Crystal; Space group; Functional; Calculated minimum vertical band gap [eV]
Cd1 Mg1 O6 Zn4; P3m1; WC; 0.343
ordered Sn₀.₁Ge₀.₃Si₀.₆; I4̄m2; PBE0; 1.521